DFT results

formula; space group; system; method; remark; result
cubic zinc telluride; F-43m, #216; cleavage fracture on (111) planes, complementary Zn- and Te-terminated surfaces, initial interplanar distance 2.65 Å at the cleavage plane; r2SCAN; -; largest site magnetic moment with the two halves pulled rigidly apart by 3.6 Å 0.08 μB
tetragonal titanium monoaluminide; P4/mmm, #123; unsupported nanowire of diameter 1.01 nm with its axis along [100], made, Al10Ti10 repeat unit of 20 atoms, indices of the 4-atom cell; RPBE on rescaled r²SCAN geometries; -; "maximum atomic magnetic moment 1.23 μB; lowest site magnetic moment (largest moment taken as positive) -1.08 μB; net total of the atom-resolved magnetic moments (20-atom cell) 2.93 μB"
hexagonal titanium; P6_3/mmc, #194; freestanding 0.23 nm (0001) film, 1-atom-thick layer; PBEsol on rescaled r²SCAN geometries; -; "maximum atomic magnetic moment 1.39 μB; net total of the atom-resolved magnetic moments (1-atom cell) 1.39 μB"
CoSi; P213; cleavage on the (100) plane, B20 structure, cut between atomic planes 1.28 Å apart, with Co and Si outermost on both sides; r2SCAN; r2SCAN probably overstates the clean faces' magnetism; "largest site magnetic moment with the two halves pulled rigidly apart by 1.4 Å 0.81 μB; largest site magnetic moment with the two halves pulled rigidly apart by 1.9 Å 1.01 μB; largest site magnetic moment with the two halves pulled rigidly apart by 2.6 Å 1.08 μB; largest site magnetic moment with the two halves pulled rigidly apart by 3.6 Å 1.10 μB; largest site magnetic moment with the two halves moved rigidly far apart 1.10 μB"
cubic elemental rhodium; Fm-3m, #225; freestanding 1.14 nm (100) film, 6-atomic-layer slab, ordered Cl adsorption on the top side at a coverage of 6.9 × 10¹⁴ atoms/cm²; RPBE on rescaled r²SCAN geometries; functionals differ widely on its moments; maximum atomic magnetic moment 0.00 μB
cubic nickel; Fm-3m, #225; unsupported nanowire of diameter 1 nm with its axis along [100], made, periodic cell containing 26 atoms; RPBE on rescaled PBEsol geometries; a lower magnetic state may have been missed; "maximum atomic magnetic moment 0.82 μB; lowest site magnetic moment (largest moment taken as positive) 0.67 μB; net total of the atom-resolved magnetic moments (26-atom cell) 19.08 μB"